At the PBEsol+D3(BJ)+U+SOC level, ordered CsEuAs0.5Sb0.5 (#99) shows a net magnetic moment μ of 2.32 μ_B/atom.
At the DFT-r2SCAN level, LaCoGe (#129) (spins alternating (001) planes) (remark: doubtful: it relaxed to a cell whose proportions differ from the given one's by over 8%) shows a net magnetic moment μ of 0.00 μ_B/atom.
According to LAK, Ti3Cu (#221) (on the lattice of Zr3Cu) has a net magnetic moment μ of 1.26 μ_B/atom.
According to mBEEF, Rh3Ni7 (#12) (+2% biaxial strain in the (100) plane) has a net magnetic moment μ of 0.86 μ_B/atom.
According to revTPSS, Sc2IrCo (#123) has a net magnetic moment μ of 0.09 μ_B/atom.
At the HSE12s level, titanium tritelluride (#123) shows a net magnetic moment μ of 0.40 μ_B/atom.
At the r2SCAN+D3(BJ) level, MoZrV2Se8 (#10) (at 1 GPa) shows a net magnetic moment μ of 0.29 μ_B/atom.
According to DFT-PBEsol, ordered PuAs0.75P0.25 (#221) has a net magnetic moment μ of 2.49 μ_B/atom.
At the DFT (LDA) level, C14H24N2NiO15P4 (C2/c) (+1% biaxial strain in the (001) plane) shows a net magnetic moment μ of 0.03 μ_B/atom.
According to SCAN, Na3ReH6 (#225) has a net magnetic moment μ of 0.20 μ_B/atom.
At the DFT-PBEsol level, stibivanite (Sb2VO5) (#15) (spins alternating (001) planes) shows a net magnetic moment μ of 0.00 μ_B/atom.
At the DFT-r2SCAN level, ZrFePd2 (#139) shows a net magnetic moment μ of 0.66 μ_B/atom.
According to DFT (LDA), TiVSn2S8 (P-3m1) (-2.4% biaxial strain in the (0001) plane) has a net magnetic moment μ of 0.08 μ_B/atom.
At the DFT-PBEsol level, Mn3Ir2PdNi6 (Pmm2) shows a net magnetic moment μ of 0.96 μ_B/atom.
At the DFT-PBEsol level, UV2O6 (#12) shows a net magnetic moment μ of 0.44 μ_B/atom.
According to DFT-r2SCAN, Pb2CuWO6 (#12) has a net magnetic moment μ of 0.10 μ_B/atom.